Rb5V3O10 (space group P4_12_12, #92); r²SCAN+U; energy to create one oxygen vacancy on a crystal facet: 4.58 eV
BaPr2NiO5 (space group Immm, #71); r²SCAN+U; energy to create one oxygen vacancy on a crystal facet: 4.99 eV
Pb4Hf3TeO13 (space group R3m); r2SCAN; energy to create one oxygen vacancy on a crystal facet: 0.49 eV
Ti8O13 (space group R-3, #148); r2SCAN; energy to create one oxygen vacancy on a crystal facet: 5.10 eV